hydroxylated α-Al2O3(0001) (15.3 bridging OH/nm²), Hf atom (in Cl2HHfO; bonded to O and 2 Cl, and to 3 O of the surface) of the adsorbed product of the step O-HfCl3* + H2O → O-HfCl2(OH)* + HCl (earlier: HfCl4 binds at O-H and loses Cl as HCl), coverage 0.73 × 10¹⁴ cm⁻² by HSE06 ΔSCF on r2SCAN+rVV10 geometries (remark: not checked against measurements; the product may have lower forms; less sure for a transition metal in a compound) → core-level Hf 4f7/2 binding-energy shift (relative to Hf bonded to 4 Cl in gaseous HfCl4) -3.38 eV
hydroxylated monoclinic HfO2(-111), with 2.3 terminal OH and 2.3 bridging OH per nm², surface Hf atom (bonded to 6 O, and to O of the adsorbate; 1.5 Å below the adsorbate-free surface's top heavy atom) beside intact adsorbed AlMe2(OiPr), coverage 0.76 per nm² by HSE06 ΔSCF on r2SCAN+rVV10 geometries (remark: its lab check passed, but had no case like this; less sure for a transition metal in a compound) → core-level Hf 4f7/2 binding-energy shift (relative to the substrate's own line) 0.16 eV
(101) face of alpha-cristobalite SiO2 carrying 4.9 hydroxyls per square nanometre as single silanols, Hf atom (in C13H17HfO; bonded to O and 10 C, and to O of the surface) of the adsorbed product of the step O-H* + Hf(MeCp)2Me(OMe) → O-Hf(MeCp)2(OMe)* + CH4, coverage 0.61 × 10¹⁴ cm⁻² by PBEsol ΔSCF on r2SCAN+rVV10 geometries (remark: not checked against measurements; the product may have lower forms; less sure for a transition metal in a compound) → core-level Hf 4f7/2 binding-energy shift (relative to Hf bonded to O and 11 C in gaseous Hf(MeCp)2Me(OMe)) 0.97 eV
amorphous Si3N4 (NH2: 4.3 nm⁻², NH: 4.3 nm⁻²), Hf atom (in C6H18HfN3; bonded to 3 N, and to 2 N of the surface) of the adsorbed product of the step N-H* + Hf(NMe2)4 → N-Hf(NMe2)3* + HNMe2, coverage 0.86 × 10¹⁴ cm⁻² by PBEsol ΔSCF on r2SCAN+rVV10 geometries (remark: not checked against measurements; one small patch, and a learned potential made the glass; the surface is metastable, as it has a lower form; the product may have lower forms; less sure for a transition metal in a compound) → core-level Hf 4f7/2 binding-energy shift (relative to Hf bonded to 4 N in gaseous Hf(NMe2)4) -0.49 eV
bare Ru(0001) slab, Hf atom (bonded to 4 Br, and to 4 Ru of the surface) of intact adsorbed HfBr4, coverage 0.99 × 10¹⁴ cm⁻² by r2SCAN ΔSCF on r2SCAN+rVV10 geometries (remark: not checked against measurements; less sure for a transition metal in a compound) → core-level Hf 4f7/2 binding-energy shift (relative to Hf bonded to 4 Br in gaseous HfBr4, after adding the adsorbate-free surface's work function) -3.53 eV, initial-state part of the Hf 4f7/2 shift (relative to Hf bonded to 4 Br in gaseous HfBr4, after adding the adsorbate-free surface's work function) -0.66 eV, final-state (screening) part of the Hf 4f7/2 shift (relative to Hf bonded to 4 Br in gaseous HfBr4, after adding the adsorbate-free surface's work function) -2.87 eV
bare Cu(111) slab, Hf atom (bonded to 4 Br, and to 3 Cu of the surface) of intact adsorbed HfBr4, coverage 1.14 × 10¹⁴ cm⁻² by r2SCAN ΔSCF on r2SCAN+rVV10 geometries (remark: not checked against measurements; less sure for a transition metal in a compound) → core-level Hf 4f7/2 binding-energy shift (relative to Hf bonded to 4 Br in gaseous HfBr4, after adding the adsorbate-free surface's work function) -3.10 eV, initial-state part of the Hf 4f7/2 shift (relative to Hf bonded to 4 Br in gaseous HfBr4, after adding the adsorbate-free surface's work function) -0.24 eV, final-state (screening) part of the Hf 4f7/2 shift (relative to Hf bonded to 4 Br in gaseous HfBr4, after adding the adsorbate-free surface's work function) -2.86 eV